compound; symmetry; system; theory; remark; result
monoclinic La₆PSb₅(0 1 0) surface; C2/m; 20.3-Å-thick slab; LDA; -; work function 3.96 eV
WPt14Pd; P4/mmm; neutral Pt vacancy (site 4 of 5), 32-atom cell; LDA; -; density of states within about 0.4 eV of the Fermi level 1.183 states/eV per atom
monoclinic Cd₅ZnS₂Te₄; Pm; neutral interstitial zinc, supercell of 24 atoms; LAK; -; calculated widest gap near the Fermi level 0.636 eV
BaCaZn2Ga2; P-3m1; neutral Ba vacancy, 24-atom cell, from the pure elements; LDA+SOC; -; defect formation energy 2.99 eV
orthorhombic La₂Zn₃GaGe₄; C222; substitutional barium on the lanthanum site, site fraction 1/6; r²SCAN; -; density of states within about 0.4 eV of the Fermi level 0.284 states/eV per atom
tetragonal Ru₅Sn₇; I4mm; substitutional bismuth on the tin site (site 3 of 3), dopant: Bi, 4.76%; PBEsol; doubtful: the average over energy may be far from the value at the Fermi level itself, and can even change the other way; density of states within about 0.4 eV of the Fermi level 0.707 states/eV per atom
rhombohedral MgSnIn₄S₈; R3m; substitutional thallium on the indium site (4-fold site), site fraction 1/8; HISS; -; density of states within about 0.4 eV of the Fermi level 0.010 states/eV per atom
hexagonal La₂PdSi₃; P6/mmm; neutral palladium on the lanthanum site (next to 12 Si), supercell size: 24 atoms, reference: pure elements; r²SCAN; -; defect formation energy 3.61 eV
Rh2Ni; Pmmn; -; PBEsol; -; "longitudinal speed of sound in a polycrystal 6.132 km/s; transverse speed of sound in a polycrystal 3.320 km/s; elastic Debye temperature 474.1 K"
Ba5Mg; P4/mmm; -; HISS; -; calculated band gap 0.00 eV
InAl2AsSb2; Imm2; Ga substituting for Al, 1 in 18; HSE06; -; "calculated widest gap near the Fermi level 1.470 eV; calculated gap between filled and empty levels 1.470 eV"
orthorhombic GaAl₂As₃(0 1 0) surface; Pmn2₁; 12.1-Å-thick slab; HSE06; -; electron affinity 4.01 eV
tetragonal Sr₂SbBr(1 0 1) surface; I4₁/amd; 11.6-Å-thick slab; r2SCAN+D4+SOC; -; surface energy 0.47 J/m2
orthorhombic TiSi₃O₈; Pmmm; neutral silicon vacancy (site 1 of 3), supercell of 36 atoms; DD-RSH-CAM; doubtful; calculated widest gap near the Fermi level 3.074 eV
rhombohedral Au₃In₃Sb; R-3; substitutional lead on the indium site, site fraction 1/12; r²SCAN; doubtful: it includes the strain energy of another functional's geometry; substitution energy 0.22 eV
cubic Ti₄Co₇Ge₆; Im-3m; neutral titanium on the cobalt site (4-fold site), supercell size: 34 atoms, reference: pure elements; r²SCAN; doubtful: it includes the strain energy of another functional's geometry; defect formation energy 1.30 eV
tetragonal RuIr₂Co(1 1 0) surface; P4/mmm; 7.5-Å-thick slab; optPBE-vdW; doubtful: it includes the strain energy of another functional's geometry; surface energy 2.94 J/m2
Pt3Au; P4/mmm; -; vdW-DF3-opt1; -; "density of states within about 0.2 eV of the Fermi level 1.434 states/eV per atom; mean Fermi velocity 3.250 10⁵ m/s"
trigonal Zr₃Ti₃GeSi₂; P31m; neutral zirconium vacancy, supercell size: 27 atoms, reference: pure elements; SCAN; doubtful: it includes the strain energy of another functional's geometry; defect formation energy 4.64 eV
Mn2IrCo2PtAl2; P-4m2; Ru substituting for Co (site 1 of 2), 1 in 8; r²SCAN; -; substitution energy -0.05 eV
Li2MgTiO4; I-4m2; (100) surface, 6.0 Å film; HSE06; -; surface energy 0.84 J/m2
rhombohedral Sc₄RhPd₂Ga; R-3m; substitutional aluminum on the gallium site, site fraction 1/4; r²SCAN; -; density of states within about 0.4 eV of the Fermi level 0.561 states/eV per atom
monoclinic CdAl₄As₂P₂S; Pm; -; r2SCAN0; -; "onset of strong absorption (10 per μm) 4.564 eV; reflectance at 589 nm 20.05 %; refractive index at 589 nm 2.621; extinction coefficient at 589 nm 0.000; refractive index at 193 nm 3.143; extinction coefficient at 193 nm 2.963"
rhombohedral Y₂Co₃Ge; R-3m; -; PBEsol; doubtful: the cells may be in different spin or electronic states, so their differences needn't come from the stated change; density of states within about 0.4 eV of the Fermi level 1.105 states/eV per atom